Simulation summary

La2O2P2Si (No. 72), (310) face by r2SCAN meta-GGA -> γ_surf 0.71 J/m²
La3Au3BiSb3 (C2) by AMSET without the carriers' screening of phonons (r2SCAN's bands fitted to HSE06's, with spin-orbit coupling) -> p-type carrier mobility at 900 K computed with AMSET 19 cm²/Vs, (S²σ)_max for hole doping (AMSET, T = 900 K) 31.9 μW/(cm K²), AMSET-predicted Seebeck coefficient α at n_h = 10¹⁹ cm⁻³ and T = 900 K 271 μV K⁻¹, dimensionless figure of merit at 900 K, optimized over hole concentration, for an assumed phonon thermal conductivity 1.72, hole mobility μ_h at 900 K along the second-highest-mobility axis (AMSET) 18 cm²/Vs, polar optical phonon scattering rate of holes in the pure crystal at 900 K 61.4 per ps
Fe2WO6 (P42/mnm), (211) surface by r2SCAN+U -> γ_surf 0.95 J/m²
GeSbSe (No. 52), temperature: 600, bands: hse06, doping: 19 by r2SCAN's bands fitted to HSE06's (with spin-orbit coupling) -> signed HSE06+SOC energy gap of the underlying bands (negative = overlap) 1.41 eV
NaGaSi7P2 (P21/m), temperature: 300 by r2SCAN meta-GGA -> maximum directional lattice thermal conductivity at 300 K from the Boltzmann transport equation with r2SCAN 12.89 W/(m·K), isotropic average of the lattice thermal conductivity tensor at 300 K without isotopic disorder (phonon Boltzmann equation, r2SCAN meta-GGA) 8.40 W/(m·K), four-phonon scattering fraction for heat-carrying modes at 300 K from the Boltzmann transport equation with r2SCAN 14.1 %, phonon mean free path at 50% cumulative lattice thermal conductivity at 300 K (BTE, r2SCAN) 24.7 nm, κ_lat along the a axis at 300 K from the phonon Boltzmann equation in r2SCAN 9.50 W/(m·K), b-axis lattice thermal conductivity at 300 K from the Boltzmann transport equation with r2SCAN 12.89 W/(m·K)
Tl5VO5 (P1) by r2SCAN+rVV10 -> ΔH_f -1.40 eV per atom
FeCoNi2 (P4/mmm) by r2SCAN meta-GGA -> largest atomic magnetic moment 3.06 μB, saturation magnetic polarisation J_s 1.61 T, modulus of the electron spin polarization P(E_F) 45 %, ferromagnetic stabilization energy relative to the lowest competing magnetic order 56 meV per magnetic atom
N18Sc8Ti9Zn (No. 160), (0001) face by r2SCAN meta-GGA -> γ_surf 1.42 J/m²
NdPbZn3 (No. 107) by GGA-PBEsol -> shear modulus G 31 GPa, tensile modulus 81 GPa
NO5Ta2Y (No. 7), (10-1) face by r2SCAN meta-GGA (remark: may be polar) -> γ_surf 1.53 J/m²
ZnGe4Te5 (P3m1), carriers: electrons by PBEsol, with HSE06's band energies -> electron mobility along the c axis of a tetragonal, trigonal or hexagonal crystal 240 cm²/Vs, electron weighted mobility μ_w (mobility × DOS mass^(3/2)) 220 cm²/Vs, momentum relaxation time τ_m of electrons 34 fs, absolute value of the Seebeck coefficient S at n = 10¹⁸ cm⁻³ (n-type, same model) 450 μV K⁻¹, electron density-of-states effective mass (HSE06) 0.89 mₑ
AsMg2NaS4Y2 (No. 12) by r2SCAN meta-GGA -> bulk elastic modulus 63 GPa
La2Nb2O12SrW (No. 15) by r2SCAN meta-GGA -> ΔH_f -3.24 eV per atom
Li3Pd (No. 225) by r2SCAN meta-GGA -> mass per unit volume 3.65 g/cm3, energy above the convex hull of competing phases 6 meV per atom, crystal binding energy relative to isolated atoms 2.47 eV per atom, density of states at the Fermi energy 0.25 per eV per atom
ordered K0.5Na0.5AlTe2 (No. 124) by r2SCAN meta-GGA -> bulk elastic modulus 22 GPa
CaTmS2 (Fd-3m) by r2SCAN meta-GGA (remark: 4f moments left out) -> net magnetic moment μ 0.00 μ_B/atom
CdDy2Ge2 (No. 127) by GGA-PBEsol (remark: 4f moments left out) -> net magnetic moment μ 0.00 μ_B/atom
ordered Ge0.5Si0.5OsS2 (No. 1) by HSE06 hybrid DFT -> computed band-gap energy 0.28 eV
CoMnSi4 (No. 142) by r2SCAN meta-GGA -> ΔH_f -0.30 eV per atom
Ga2Li4Zn (No. 63) by r2SCAN meta-GGA -> shear modulus G 34 GPa, tensile modulus 80 GPa
As2CdMg2 (No. 43) by r2SCAN meta-GGA -> electronic dielectric permittivity ε_el (r2SCAN meta-GGA) 9.80
CdGa4N4O (No. 160) by DD-r2SCANH with spin-orbit coupling -> computed band-gap energy 1.85 eV
CsH4O5Sb (No. 2) by G0W0 with spin-orbit coupling -> computed band-gap energy 6.70 eV
α-manganous sulfide (No. 225) by derived from displacements and Berry phases for the dielectric response (r2SCAN+rVV10) -> mean polar phonon frequency 186 cm^-1